Computed values

Within r²SCAN, W₂RhPt in Cmmm is found to have an average Bader charge of W of 0.76 e, an average Bader charge of Rh of -0.56 e and an average Bader charge of Pt of -0.96 e. Within r²SCAN, Rh₂AuZn₈ in C2/m is found to have a density of states at the Fermi level of 0.22 per eV per atom. YCuSnTe₃ in Pnma was studied in r²SCAN+rVV10, where its atomic volume equals 28.2 Å³ per atom. Sr6As3P in P21/c was studied in r²SCAN+rVV10, where its splitting of the top two valence bands equals 0.00 eV. Within r²SCAN, MnRh4Zn5 in C2/m is found to have an average atomic basin volume of manganese from Bader analysis of 10.7 Å³, an average atomic basin volume of rhodium from Bader analysis of 16.9 Å³ and an average atomic basin volume of zinc from Bader analysis of 11.3 Å³. La₄Ni₃RuSi₄ in P-4m2 was studied in r²SCAN, where its elastic shear modulus equals 28.3 GPa, its Young's modulus of elasticity equals 72.1 GPa, its Poisson ratio (ν) equals 0.28, its crystallographic density D_x equals 6.37 g cm⁻³, its K equals 48.6 GPa and its universal anisotropic index equals 1.9. K₂LiPaS₄ in P2/m was studied in r²SCAN+rVV10, where its E_above_hull equals 29 meV/atom, its cohesive energy equals 4.53 eV/atom, its crystallographic density D_x equals 3.73 g cm⁻³ and its formation energy with SOC equals -1.709 eV/atom. Within r²SCAN+U, TlNpBr₅ in C2/c is found to have a μ_0M_s of 0.13 T. Within r²SCAN+U, MnSnF4 in I41md is found to have a magnitude of the Mn spin magnetic moment with spin-orbit coupling of 4.26 μB. Within r²SCAN, Sr₂AlOsO₆ in Fm-3m is found to have a separation of the two highest valence bands in the VBM spin channel of 0.48 eV. Within r²SCAN, Ca₁₂Zn₆Al in Im-3 is found to have a plasma energy of 2.29 eV, a v_F,rms of 3.72 ×10⁵ m/s and an interconnect figure of merit ρλ of 37.5 ×10⁻¹⁶ Ω m². sodium bismuth fluoride in P4/mmm was studied in r²SCAN + SOC, where its r2SCAN band gap with spin-orbit coupling equals 3.66 eV. Within r²SCAN, the 99Ru Mössbauer spectrum of RuIrS4 in P21/c is found to have a δ(Ru) relative to metallic Ru of -0.43 mm/s, a ruthenium nuclear quadrupole coupling e²Qq of -0.32 mm/s, a principal EFG component V_zz at the Ru site of -4.18 ×10²¹ V/m² and a Ru-site field-gradient asymmetry parameter of 0.37. Ni(NO3)3 in Ima2 was studied in r²SCAN+U, where its calculated insulating-spin bandgap equals 3.58 eV. Within r²SCAN, SrSnV2O8 in P-3m1 is found to have a hole effective mass in the ab plane of 1.5 m_0. Within r²SCAN + SOC, RbTlBeBr₄ in P2₁/m is found to have a r2SCAN band gap with spin-orbit coupling of 4.18 eV. Within r²SCAN, Ba₈AuGa₂ in C2/m is found to have a calculated band gap of 0.00 eV. CoRhIr₂ in I-4m2 was studied in r²SCAN, where its bulk resistivity times mean free path along the axis where the product is largest equals 13.9 ×10⁻¹⁶ Ω m². Within r²SCAN, MnPd₄Zn₅ in P4/mmm is found to have a N_3d(E_F) of Mn in states/(eV·Mn atom) of 0.73, a N_4d(E_F) of Pd in states/(eV·Pd atom) of 0.20 and a N_3d(E_F) of Zn in states/(eV·Zn atom) of 0.007. MnAu₂ in I4/mmm was studied in r²SCAN, where its wavelength at the reflectance minimum equals 400 nm and its dip reflectance equals 34 %. Y₃Zn₃Ga₂ in Cmcm was studied in r²SCAN, where its interband ε_2 at 3 eV equals 11 and its interband ε_2 at 5 eV equals 9.1. SrCa₂RhO₆ in P2₁/c was studied in r²SCAN, where its average atomic basin volume of strontium from Bader analysis equals 16.2 Å³, its average atomic basin volume of calcium from Bader analysis equals 12.1 Å³, its average atomic basin volume of rhodium from Bader analysis equals 9.6 Å³ and its average atomic basin volume of oxygen from Bader analysis equals 14.2 Å³. Within r²SCAN, La₁₀NiSi₅ in Fmm2 is found to have a density of states at the Fermi level of 0.65 per eV per atom. Within r²SCAN+U, Ba₂PuZrO₆ in Fm-3m is found to have a formation enthalpy of -3.51 eV/atom. LiIr₅Be₆ in Immm was studied in r²SCAN, where its atomic volume equals 10.7 Å³ per atom. Ti₃V₃Au₂ in Pmm2 was studied in r²SCAN, where its μ_0M_s equals 0.066 T and its P(E_F) equals 10 %. Sb4AsTe7 in P-3m1 was studied in r²SCAN+rVV10, where its interband ε_2 at 0.5 eV equals 57, its interband ε_2 at 0.75 eV equals 48, its interband ε_2 at 1 eV equals 37, its interband ε_2 at 1.25 eV equals 81, its interband ε_2 at 1.5 eV equals 74 and its interband ε_2 at 2 eV equals 47. BaGaAs₂ in C2/c was studied in r²SCAN+rVV10, where its shortest Ga–As bond length equals 2.42 Å and its shortest Ba–As bond length equals 3.04 Å. C16H13BrO in P-1 was studied in r²SCAN+rVV10, where its Br 4p orbital occupancy per atom equals 5.0 and its band center ε_4p − E_VBM of occupied Br states equals -2.37 eV. Within r²SCAN+rVV10, rhodium tetrafluoride in Cmmm is found to have a principal EFG component V_zz at the Rh site of 22.7 ×10²¹ V/m² and a Rh-site field-gradient asymmetry parameter of 0.07. Within HSE06, K₃Cu₂ZnF₉ in P-3m1 is found to have a calculated band gap of 3.21 eV. NiCuSn2 in P-3m1 was studied in r²SCAN, where its shortest Ni–Cu bond length equals 2.53 Å and its shortest Ni–Sn bond length equals 2.60 Å.